First-principles data

Formula	Space group	System	Theory	Maximum host-atom displacement [Å]
CaGe2Pd5Y	P4/mmm	point defect H_i⁰, 36-atom cell	r2SCAN meta-GGA	0.137
MgCd2Zn2Se5	R3m	neutral Se interstitial, 40-atom cell	r2SCAN meta-GGA	1.161
Cd4OF6	P42/nmc	neutral Cd interstitial, 44-atom cell	r2SCAN meta-GGA	0.310
Al5AsGaP5	Pm	point defect Al_i⁰, 24-atom cell	r2SCAN meta-GGA	1.665
La2RuSi	R3m	neutral Ru interstitial, 28-atom cell	r2SCAN meta-GGA	0.232
Ir3LaZn2	P6/mmm	point defect B_i⁰, 36-atom cell	r2SCAN meta-GGA	0.559
W3Mo	P4/mmm	neutral H interstitial, 32-atom cell	r2SCAN meta-GGA	0.067
Ag5O6Pb2	P-31m	point defect O_i⁰, 39-atom cell	r2SCAN meta-GGA	0.401
AlGa5N2P4	Cm	point defect P_Ga⁰ (site 1 of 5), 36-atom cell	r2SCAN meta-GGA	0.321
As2In6P3Sb	Pm	point defect As_i⁰, 24-atom cell	r2SCAN meta-GGA	1.358
Pd3Pt12Ru	P4/mmm	point defect C_i⁰, 32-atom cell	r2SCAN meta-GGA	0.152
Cu3Ga4IrSr2	P-4m2	point defect Xe_i⁰, 30-atom cell	r2SCAN meta-GGA	1.460
Ag2Ba2Mg	P4/mbm	point defect V_Ag⁰, 30-atom cell	r2SCAN meta-GGA	0.224
C3Hf2Ta2	P-1	point defect C_i⁰, 35-atom cell	r2SCAN meta-GGA	0.164
LaSnSe	I4/mmm	neutral Sn interstitial, 30-atom cell	r2SCAN meta-GGA	0.553
As4Ga8PSb3	R3m	point defect As_i⁰, 48-atom cell	r2SCAN meta-GGA	0.982